First-principles data

| Compound | Space group | System | Theory | Transverse strain along [1-10] at 25% tensile strain [%] |
|---|---|---|---|---|
| GaAs | F-43m | under a constant hydrostatic pressure of 8 GPa, in tension along [111], other stresses relaxed, stress and strain counted from the hydrostatic state | r²SCAN | -2.8 |